Formula; Symmetry; System; Functional; Remark; CBM effective mass [m₀]; experiment
ordered W0.25Mo0.75Se2; No. 25; (010)-plane biaxial strain: +0.75%; rev-vdW-DF2; doubtful; 0.92; -
cesium strontium chloride (CsSrCl3); No. 1; -; DFT-PBE; -; 0.43; -
germanium monoselenide (GeSe); -; two-dimensional crystal; rev-vdW-DF2; doubtful; 0.20; -
As2Te3; C2/m; +1.6% uniaxial strain along [100]; PBE+D3(BJ); doubtful: the gap is so narrow that the bands may be inverted; 0.16; unstrained As2Te3 (C2/m): electron mass 0.36 m_e (300 K)
La2Lu2N3F3; Pm; -; mBJ; -; 1.44; -
scandium niobate (ScNbO4); No. 65; -; PBE+rVV10L; -; 0.85; -
thortveitite-type cadmium pyroarsenate; -; (001)-plane biaxial strain: -0.75%; DFT-PBE; doubtful: the differences between the cells may be largely numerical noise or rounding; 0.27; -
LaYTa2O8; No. 5; -; DFT-r2SCAN; doubtful; 1.34; -
NaLaTi2O6; Amm2; +3.6% shear strain between [010] and [001]; DFT-PBE; -; 0.83; -
Na2H2OTe; No. 6; -; DFT (LDA); -; 0.41; -
HfZrTiSiO8; No. 3; (100)-plane biaxial strain: +1%; DFT (LDA); -; 0.95; -
ordered HfSn0.5Ge0.5O4; No. 65; -; SCAN; -; 0.36; -
ordered Mg0.5Zn0.5O; No. 46; ε_[010] = +2.25%, uniaxial; mBJ; -; 0.40; -
Pb2ZrSnO6; P4/mmm; -; DFT-PBE; -; 0.28; -
ordered Ge0.2Si0.8C; No. 160; -; DFT-PBE; -; 0.37; -
YAlGa2N4; No. 82; -; mBJ; -; 0.32; -